Simulation summary

1. BaAlSiF in P4/nmm, tetragonal: rSCAN (remark: doubtful: it includes the strain energy of another functional's geometry) formation energy -1.8 eV per atom
2. GePt2S4Se2 in P3m1, trigonal: rev-vdW-DF2 reflectance (589 nm) 48.54 %, refractive index at a wavelength of 589 nm 3.874, extinction coefficient k at 589 nm 2.521, refractive index at a wavelength of 193 nm 1.803, extinction coefficient k at 193 nm 2.163
3. SrPtF6 in Fm-3m, cubic, (001)-plane biaxial strain: +4.5%: SevenNet-0 (machine-learned potential) volume 23 A^3/atom
4. InAl3As4 in P2/c, monoclinic: PBEsol calculated bandgap 0.0 eV